Ti$_{2}$AlN (R3m, No. 160) by r2SCAN meta-GGA => Fermi-level DOS projected onto Ti 3d orbitals (per eV per Ti atom) 0.72, Fermi-level DOS projected onto Al 3p orbitals (per eV per Al atom) 0.14, Fermi-level DOS projected onto N 2p orbitals (per eV per N atom) 0.037
Li$_{3}$PaTi$_{2}$Te$_{6}$ (C2/m, No. 12) by r2SCAN+rVV10 => Fermi-level DOS projected onto Pa 6d orbitals (per eV per Pa atom) 0.016, Fermi-level DOS projected onto Pa 5f orbitals (per eV per Pa atom) 0.24, Fermi-level DOS projected onto Ti 3d orbitals (per eV per Ti atom) 0.22, Fermi-level DOS projected onto Te 5s orbitals (per eV per Te atom) 0.00, Fermi-level DOS projected onto Te 5p orbitals (per eV per Te atom) 0.009
Ti$_{2}$RhAu (P4/mmm, No. 123) by r2SCAN meta-GGA => Fermi-level DOS projected onto Ti 3d orbitals (per eV per Ti atom) 1.11, Fermi-level DOS projected onto Rh 4d orbitals (per eV per Rh atom) 0.24, Fermi-level DOS projected onto Au 5d orbitals (per eV per Au atom) 0.12
Ni$_{2}$AsS$_{2}$ (P6$_{3}$/mmc, No. 194) by r2SCAN+rVV10 => Fermi-level DOS projected onto Ni 3d orbitals (per eV per Ni atom) 0.37, Fermi-level DOS projected onto As 4s orbitals (per eV per As atom) 0.012, Fermi-level DOS projected onto As 4p orbitals (per eV per As atom) 0.11, Fermi-level DOS projected onto S 3p orbitals (per eV per S atom) 0.39
ScMgNiRu (F$\bar{4}$3m, No. 216) by r2SCAN meta-GGA => Fermi-level DOS projected onto Sc 3d orbitals (per eV per Sc atom) 0.40, Fermi-level DOS projected onto Ni 3d orbitals (per eV per Ni atom) 0.46, Fermi-level DOS projected onto Ru 4d orbitals (per eV per Ru atom) 0.76
La$_{2}$Ir$_{2}$Sn (Immm, No. 71) by r2SCAN meta-GGA => Fermi-level DOS projected onto La 5d orbitals (per eV per La atom) 0.52, Fermi-level DOS projected onto La 4f orbitals (per eV per La atom) 0.092, Fermi-level DOS projected onto Ir 5d orbitals (per eV per Ir atom) 0.69, Fermi-level DOS projected onto Sn 5s orbitals (per eV per Sn atom) 0.047, Fermi-level DOS projected onto Sn 5p orbitals (per eV per Sn atom) 0.68
Ba$_{2}$Rh$_{4}$InSb$_{3}$ (P$\bar{4}$m2, No. 115) by r2SCAN meta-GGA => Fermi-level DOS projected onto Ba 5d orbitals (per eV per Ba atom) 0.52, Fermi-level DOS projected onto Rh 4d orbitals (per eV per Rh atom) 0.69, Fermi-level DOS projected onto In 5s orbitals (per eV per In atom) 0.065, Fermi-level DOS projected onto In 5p orbitals (per eV per In atom) 0.57, Fermi-level DOS projected onto Sb 5s orbitals (per eV per Sb atom) 0.042, Fermi-level DOS projected onto Sb 5p orbitals (per eV per Sb atom) 0.48
VAuZn (Cmcm, No. 63) by r2SCAN meta-GGA => Fermi-level DOS projected onto V 3d orbitals (per eV per V atom) 1.13, Fermi-level DOS projected onto Au 5d orbitals (per eV per Au atom) 0.11, Fermi-level DOS projected onto Zn 3d orbitals (per eV per Zn atom) 0.012